Within PBEsol against the same mixture, CaGa$_{3}$ (Pm-3m) (compare: mixture) is found to have an energy above the competing phase assemblage at the GGA-PBEsol level of 120 meV per atom.
LaNiSb (P6$_{3}$/mmc) (compare: mixture) was studied in PBEsol against the same mixture, where its energy above the competing phase assemblage at the GGA-PBEsol level equals -46 meV per atom.
YGeI (P-3m1) (compare: mixture) was studied in PBEsol against the same mixture, where its energy above the competing phase assemblage at the GGA-PBEsol level equals 29 meV per atom.
B$_{2}$Be$_{2}$Nb (I4/mmm) (compare: mixture) was studied in PBEsol against the same mixture, where its energy above the competing phase assemblage at the GGA-PBEsol level equals 5 meV per atom.
AlFe$_{2}$Ru (F-43m) (compare: mixture) was studied in PBEsol against the same mixture, where its energy above the competing phase assemblage at the GGA-PBEsol level equals 143 meV per atom.
Within PBEsol against the same mixture, Nb$_{2}$O$_{3}$Ta (P4/mmm) (compare: mixture) is found to have an energy above the competing phase assemblage at the GGA-PBEsol level of -7 meV per atom.
Within PBEsol against the same mixture, BiLi$_{2}$Pb (Fm-3m) (compare: mixture) is found to have an energy above the competing phase assemblage at the GGA-PBEsol level of 22 meV per atom.
Co$_{2}$CrO$_{6}$ (C2/m) (compare: mixture) was studied in PBEsol against the same mixture, where its energy above the competing phase assemblage at the GGA-PBEsol level equals -17 meV per atom.
Within PBEsol against the same mixture, BCoW (Pnma) (compare: mixture) is found to have an energy above the competing phase assemblage at the GGA-PBEsol level of -67 meV per atom.
AlB$_{2}$Ti$_{2}$ (P-6m2) (compare: mixture) was studied in PBEsol against the same mixture, where its energy above the competing phase assemblage at the GGA-PBEsol level equals 13 meV per atom.
As$_{4}$CaY$_{5}$ (P-3m1) (compare: mixture) was studied in PBEsol against the same mixture, where its energy above the competing phase assemblage at the GGA-PBEsol level equals 42 meV per atom.
half-Heusler RuSbZr (compare: mixture) was studied in PBEsol against the same mixture, where its energy above the competing phase assemblage at the GGA-PBEsol level equals 89 meV per atom.
BeBr$_{5}$LiPd (Pm) (compare: mixture) was studied in PBEsol against the same mixture, where its energy above the competing phase assemblage at the GGA-PBEsol level equals 37 meV per atom.
Within PBEsol against the same mixture, Ga$_{2}$LuMg$_{2}$ (I4/mmm) (compare: mixture) is found to have an energy above the competing phase assemblage at the GGA-PBEsol level of 63 meV per atom.
Within PBEsol against the same mixture, CPdY$_{3}$ (Cmcm) (compare: mixture) is found to have an energy above the competing phase assemblage at the GGA-PBEsol level of 62 meV per atom.
Within PBEsol against the same mixture, In$_{2}$LiRu (Fm-3m) (compare: mixture) is found to have an energy above the competing phase assemblage at the GGA-PBEsol level of 45 meV per atom.
Within PBEsol against the same mixture, K$_{2}$O$_{6}$SbTa (Fm-3m) (compare: mixture) is found to have an energy above the competing phase assemblage at the GGA-PBEsol level of 19 meV per atom.